Calculated properties

Crystal; System; Method; Remark; Result
the gas-phase ligand exchange Sc(C2H5)2Br + Zn(C2H5)2 → Sc(C2H5)3 + Zn(C2H5)Br; -; collision-limit rate theory on ωB97M-V//ωB97X-D3(BJ); "not checked against measurements; no saddle was found, and the real rate may be far lower"; "log10 of an upper bound on the fraction of collisions that lead to reaction at 100 °C in the high-pressure limit -9.5; log10 of an upper bound on the fraction of collisions that lead to reaction at 200 °C in the high-pressure limit -7.4; log10 of an upper bound on the fraction of collisions that lead to reaction at 300 °C in the high-pressure limit -6.1; log10 of an upper bound on the fraction of collisions that lead to reaction at 400 °C in the high-pressure limit -5.1"
the gas-phase ligand exchange ScBr3 + Al(C2H5)3 → Sc(C2H5)Br2 + Al(C2H5)2Br; -; collision-limit rate theory on ωB97M-V//ωB97X-D3(BJ); "not checked against measurements; no saddle was found, and the real rate may be far lower; the pair may be trapped as a complex"; "log10 of an upper bound on the fraction of collisions that lead to reaction at 100 °C in the high-pressure limit -1.4; log10 of an upper bound on the fraction of collisions that lead to reaction at 200 °C in the high-pressure limit -0.9; log10 of an upper bound on the fraction of collisions that lead to reaction at 300 °C in the high-pressure limit -0.7; log10 of an upper bound on the fraction of collisions that lead to reaction at 400 °C in the high-pressure limit -0.5"
gas-phase redistribution reaction BHCl2 + BH3 → 2 BH2Cl; -; ωB97M-V//ωB97X-D3(BJ); "not checked against measurements; no saddle was found, and the real rate may be far lower"; log10 of an upper bound on the fraction of collisions that lead to reaction at 400 °C in the high-pressure limit -0.1
gas-phase protolysis Ir(acac)(CO)2 + CH3CH(CH3)OH → Ir(CH3CH(CH3)O)(CO)2 + Hacac; Hacac: acetylacetone (enol), acac: acetylacetonate; collision-limit rate theory on ωB97M-V//ωB97X-D3(BJ); "this method missed its lab check on rates; no saddle was found, and the real rate may be far lower"; "log10 of an upper bound on the fraction of collisions that lead to reaction at 100 °C in the high-pressure limit -18.4; log10 of an upper bound on the fraction of collisions that lead to reaction at 200 °C in the high-pressure limit -14.2; log10 of an upper bound on the fraction of collisions that lead to reaction at 300 °C in the high-pressure limit -11.5; log10 of an upper bound on the fraction of collisions that lead to reaction at 400 °C in the high-pressure limit -9.6"
gas-phase protolysis Cu(acac)2 + CH3CH(CH3)OH → Cu(CH3CH(CH3)O)(acac) + Hacac; Hacac: acetylacetone (enol), acac: acetylacetonate; collision-limit rate theory on ωB97M-V//ωB97X-D3(BJ); "this method missed its lab check on rates; no saddle was found, and the real rate may be far lower"; "log10 of an upper bound on the fraction of collisions that lead to reaction at 100 °C in the high-pressure limit -12.7; log10 of an upper bound on the fraction of collisions that lead to reaction at 200 °C in the high-pressure limit -9.8; log10 of an upper bound on the fraction of collisions that lead to reaction at 300 °C in the high-pressure limit -8.0; log10 of an upper bound on the fraction of collisions that lead to reaction at 400 °C in the high-pressure limit -6.7"
gas-phase ligand exchange MnCp2 + Al(CH3)3 → Mn(CH3)Cp + Al(CH3)2Cp; -; collision-limit rate theory on ωB97M-V//ωB97X-D3(BJ); "not checked against measurements; no saddle was found, and the real rate may be far lower; a ground state's spin is unsure"; "log10 of an upper bound on the fraction of collisions that lead to reaction at 100 °C in the high-pressure limit -8.2; log10 of an upper bound on the fraction of collisions that lead to reaction at 200 °C in the high-pressure limit -6.4; log10 of an upper bound on the fraction of collisions that lead to reaction at 300 °C in the high-pressure limit -5.2; log10 of an upper bound on the fraction of collisions that lead to reaction at 400 °C in the high-pressure limit -4.4"